According to hybrid DFT (HSE06), substitutional chromium (Cr_Si) in Si-I (charge -1, spin 3/2, about C3v symmetry, nucleus: Si with 4 Si at 2.32 to 2.36 Å, 3.8 Å from the atom with the most spin, mean of 3 alike) (remark: the isotropic part lacks core polarization) has a principal ²⁹Si hyperfine value (smallest in size) of -2.38 MHz, a principal ²⁹Si hyperfine value (middle in size) of -2.94 MHz and a principal ²⁹Si hyperfine value (largest in size) of -3.28 MHz.